DFT results

We ran r²SCAN on rhombohedral V7Al (space group R-3m, #166) and found that its C11 is 208 GPa, its C12 is 91.9 GPa, its C13 is 89.8 GPa, its C33 is 175 GPa, its C44 is 50.2 GPa and its C14 is 1.5 GPa.

When triclinic Ge7Si25 (space group P1, #1) is calculated with r²SCAN, the m_e* at 14° from [1−10] is 0.25 mₑ, the effective electron mass at 13° to the a direction is 0.26 mₑ and the out-of-plane (⊥ ab) electron effective mass m* is 0.35 mₑ.

When C20H34N2NiO10 (space group P-1) is calculated with r2SCAN+rVV10, the mean N Bader volume is 8.4 Å^3, the mean H Bader volume is 5.2 Å^3, the mean Ni Bader volume is 8.9 Å^3, the mean C Bader volume is 8.0 Å^3 and the mean O Bader volume is 15.1 Å^3.

We ran r²SCAN on LiYPd2P2 (space group P-3m1) and found that its reflectivity for light of wavelength 450 nm is 27 %, its reflectivity for light of wavelength 550 nm is 25 %, its reflectivity for light of wavelength 633 nm is 40 % and its reflectivity for light of wavelength 650 nm is 45 %.

When tetragonal ScZr2Cu (space group P4mm, #99) is calculated with r²SCAN, the N_3d(E_F) of Sc in states/(eV·Sc atom) is 0.84, the N_4d(E_F) of Zr in states/(eV·Zr atom) is 0.75 and the N_3d(E_F) of Cu in states/(eV·Cu atom) is 0.089.

When monoclinic Ra2Cu2NpS5 (space group C2/m, #12) is calculated with r²SCAN, the mean Ra Bader volume is 29.6 Å^3, the mean Cu Bader volume is 13.7 Å^3, the mean Np Bader volume is 19.1 Å^3 and the mean S Bader volume is 27.7 Å^3.

When hexagonal AgBiO2 (space group P63/mmc, #194) is calculated with r²SCAN, the E_form is -0.8 eV per atom.

We ran r²SCAN on monoclinic Cu2AgAu2Al2 (space group C2/m, #12) and found that its product of resistivity and electron mean free path along the least favourable axis is 13.6 ×10⁻¹⁶ Ω m².